Q: What does RPBE give for Cu2InSe3 (Cc, No. 9) (remark: −0.11 eV on another face)?
A: The H adsorption energy (RPBE) is -0.50 eV.

Q: What does RPBE give for LaCu2Sb2 (Cmcm, No. 63) (remark: −0.49 eV on another face)?
A: The H adsorption energy (RPBE) is -0.288 eV.

Q: What does RPBE give for a Ni2TiSi(110) slab (Fm-3m, No. 225)?
A: The H adsorption energy (RPBE) is -0.69 eV, the OH adsorption energy using the revised PBE functional of Hammer, Hansen and Nørskov is -1.39 eV and the energy of adsorption of H minus that of OH using the Hammer–Hansen–Nørskov revised PBE (RPBE) functional is 0.69 eV.

Q: What does RPBE give for an YIrO4(100) slab (P21/c, No. 14)?
A: The H adsorption energy (RPBE) is -1.38 eV, the CH3 adsorption energy using the revised PBE functional of Hammer, Hansen and Nørskov is 0.06 eV and the energy of adsorption of H minus that of CH3 using the Hammer–Hansen–Nørskov revised PBE (RPBE) functional is -1.45 eV.

Task: estimate the RPBE result for an Y3Co(010) slab (Pnma, No. 62).
Answer: H adsorption energy (RPBE) -0.96 eV

Q: What does RPBE give for a UNi4Cu(111) slab (F-43m, No. 216)?
A: The H adsorption energy (RPBE) is -0.59 eV, the CH3 adsorption energy using the revised PBE functional of Hammer, Hansen and Nørskov is 0.43 eV and the energy of adsorption of H minus that of CH3 using the Hammer–Hansen–Nørskov revised PBE (RPBE) functional is -1.02 eV.

Q: What does RPBE give for a Ti4SiN2(130) slab (Cmcm, No. 63)?
A: The H adsorption energy (RPBE) is -1.10 eV.

Task: estimate the RPBE result for WMo8 (I4/mmm) (slab: large).
Answer: H adsorption energy (RPBE) -0.62 eV, CO adsorption energy using the revised PBE functional of Hammer, Hansen and Nørskov -1.53 eV and energy of adsorption of H minus that of CO using the Hammer–Hansen–Nørskov revised PBE (RPBE) functional 0.91 eV

Task: estimate the RPBE result for the (01-12) surface of PdAu (R-3m).
Answer: H adsorption energy (RPBE) -0.29 eV, O adsorption energy (RPBE) 2.02 eV and difference in energy of adsorption (H minus O) at the GGA-RPBE level -2.31 eV

Task: estimate the RPBE result for the (10-10) surface of Nd7Ni5In6Ge3 (P-6).
Answer: H adsorption energy (RPBE) -0.33 eV, OH adsorption energy using the revised PBE functional of Hammer, Hansen and Nørskov -1.42 eV and energy of adsorption of H minus that of OH using the Hammer–Hansen–Nørskov revised PBE (RPBE) functional 1.09 eV

Q: What does RPBE give for the (100) surface of Pd5S2 (C2/c)?
A: The H adsorption energy (RPBE) is -0.09 eV.

Task: estimate the RPBE result for a cubic Laves phase GdIr2(100) slab.
Answer: H adsorption energy (RPBE) -0.69 eV, CO adsorption energy using the revised PBE functional of Hammer, Hansen and Nørskov -2.57 eV and energy of adsorption of H minus that of CO using the Hammer–Hansen–Nørskov revised PBE (RPBE) functional 1.88 eV

Q: What does RPBE give for SrMg9Zn2 (I41/amd, No. 141)?
A: The H adsorption energy (RPBE) is -0.25 eV.

Q: What does RPBE give for a Ca3CePt4(100) slab (I4/mmm, No. 139)?
A: The H adsorption energy (RPBE) is -0.02 eV.

Q: What does RPBE give for the (131) surface of NdNiGa2 (Cmmm)?
A: The H adsorption energy (RPBE) is -0.35 eV, the S adsorption energy (RPBE) is -2.03 eV and the difference in energy of adsorption (H minus S) at the GGA-RPBE level is 1.68 eV.

Q: What does RPBE give for a Sc3AsTe3(001) slab (P21/m, No. 11)?
A: The H adsorption energy (RPBE) is 0.58 eV, the OH adsorption energy using the revised PBE functional of Hammer, Hansen and Nørskov is -0.06 eV and the energy of adsorption of H minus that of OH using the Hammer–Hansen–Nørskov revised PBE (RPBE) functional is 0.64 eV.